{"compound": "bare Rh(111) surface", "system": "surface Rh atom (bonded to H and 9 Rh; level with the adsorbate-free surface's top heavy atom; one of 4 alike) beside reacted H2 (split into 2 × H (on Rh)), coverage 1.01 per nm²", "method": "PBEsol ΔSCF on r2SCAN+rVV10 geometries", "remark": "other products may be lower", "Fermi-referenced Rh 3d5/2 XPS binding energy calibrated to a single measured peak [eV]": 306.76, "rhodium 3d5/2 core-electron binding energy shift (ΔCEBE) from the same level in the substrate [eV]": -0.45}